Compound, Space group, Method, Isotropic Eliashberg Tc (r2SCAN) [K]
AlOTi3, "Cmcm, #63", isotropic Eliashberg theory in r2SCAN, 0.4